Computed values

We ran HSE06 on rhombohedral La<sub>2</sub>PTe [R-3m] and found that its density of states within about 0.4 eV of the Fermi level is 0.350 states/eV per atom.
When a Cu dopant on a Ge site in CuAl2-type FeGe<sub>2</sub> (1 in every 16 substituted) is calculated with r2SCAN, the density of states within about 0.4 eV of the Fermi level is 0.405 states/eV per atom, the spin polarisation near the Fermi level is -11.82 %, the net spin moment of the cell is 14.11 μB and the largest spin moment on one atom is 2.104 μB.
We ran HSE06 on neutral antisite Co on the Mn sublattice in monoclinic MnCoNi<sub>6</sub> [C2/m] (supercell size: 32 atoms) and found that its density of states within about 0.4 eV of the Fermi level is 0.263 states/eV per atom, its spin polarisation near the Fermi level is -20.48 % and its largest spin moment on one atom is 3.936 μB.
When an Au dopant on a Co site (next to 4 Co and 4 Ir) in cubic IrCo<sub>2</sub>Ga [F-43m] (1 in every 16 substituted) is calculated with optPBE-vdW, the density of states within about 0.4 eV of the Fermi level is 1.058 states/eV per atom, the spin polarisation near the Fermi level is -57.94 %, the net spin moment of the cell is 23.07 μB and the largest spin moment on one atom is 1.633 μB.
We ran r2SCAN on Mg11PbNb4Ir16 [I4/mmm] and found that its density of states within about 0.4 eV of the Fermi level is 0.179 states/eV per atom.
When a Sb dopant on a Si site in tetragonal YAu<sub>2</sub>Si<sub>2</sub> [I4/mmm] (1 in every 10 substituted) is calculated with LAK, the density of states within about 0.4 eV of the Fermi level is 0.209 states/eV per atom.
When Hf substituting for Sc (8-fold site) in Sc4PtZn2Ga [R-3m] (1 in 16) is calculated with r2SCAN-L, the density of states within about 0.4 eV of the Fermi level is 0.573 states/eV per atom.
When an In dopant on a Si site in tetragonal Nb<sub>4</sub>ZnSi [P4/mcc] (1 in every 4 substituted) is calculated with PBEsol, the density of states within about 0.4 eV of the Fermi level is 0.715 states/eV per atom.
We ran r2SCAN+rVV10 on YMn2Ga2C [P4/mmm, #123] and found that its density of states within about 0.4 eV of the Fermi level is 0.389 states/eV per atom, its spin polarisation near the Fermi level is 26.54 % and its largest spin moment on one atom is 2.822 μB.
When Ti4C3S [P63/mmc] is calculated with PBEsol, the density of states within about 0.4 eV of the Fermi level is 0.266 states/eV per atom, the shear modulus (Hill average) is 168.2 GPa, the Young's modulus (Hill average) is 403.8 GPa, the elastic constant C11 is 435.0 GPa, the elastic constant C12 is 102.1 GPa and the elastic constant C13 is 132.7 GPa.
We ran OFR2 on a neutral Cu-on-Pd antisite in NbPdCu4 [F-43m] (24-atom cell) and found that its density of states within about 0.4 eV of the Fermi level is 0.546 states/eV per atom.
When a Ni dopant on a Co site (8-fold site) in tetragonal Co<sub>4</sub>Ga<sub>3</sub>Ge [P4/mmm] (1 in every 16 substituted) is calculated with PBEsol, the density of states within about 0.4 eV of the Fermi level is 0.583 states/eV per atom, the net spin moment of the cell is 6.611 μB and the largest spin moment on one atom is 0.600 μB.
When TiMn3Ir2Al2 [P-4m2] is calculated with AM05 (remark: doubtful), the density of states within about 0.4 eV of the Fermi level is 0.591 states/eV per atom, the spin polarisation near the Fermi level is 76.05 % and the largest spin moment on one atom is 2.749 μB.
When a neutral O interstitial in Hf3TaSe8 [P-3m1] (36-atom cell) is calculated with r2SCAN+D3(BJ), the density of states within about 0.4 eV of the Fermi level is 0.215 states/eV per atom.
We ran PBEsol+D3(BJ) on Cd substituting for Au in BaAuZn2Ge [I4mm] (1 in 5) and found that its density of states within about 0.4 eV of the Fermi level is 0.389 states/eV per atom.
When Be substituting for Pt (site 3 of 3) in Pt3Al [P4/mbm] (1 in 24) is calculated with PBEsol, the density of states within about 0.4 eV of the Fermi level is 0.480 states/eV per atom.